Simulation summary

With transition-state theory on rev-vdW-DF2//r²SCAN+rVV10 (no better than guessing on published processes), we obtain for the initial uptake of tricarbonyl(trimethylenemethane)ruthenium after the inhibitor ethanol (100 Pa; a layer with a one-molecule gap in each cell wherever it stays) on bare Co(0001) versus amorphous SiO2 with 4.1 OH per nm² (precursor at 10 Pa) (remark: this method missed its lab check on sticking probabilities; first steps on ideal surfaces, not a film's selectivity; one patch of a glass that a learned potential made; the limits are for a further step that takes 1 s or no time; the reference surface relaxed to a lower form; the slab has a lower form; this approach missed its lab check on selectivity; uptake on Co(0001) is rough) a lower limit of log10 of the uptake-rate ratio Co(0001)/SiO$_{2}$ at 250 °C of -3.9, a lower limit of log10 of the uptake-rate ratio Co(0001)/SiO$_{2}$ at 350 °C of -3.3, an upper limit of the log10 uptake-rate ratio Co(0001)/SiO$_{2}$ at 250 °C of -1.6 and an upper limit of the log10 uptake-rate ratio Co(0001)/SiO$_{2}$ at 350 °C of 0.7.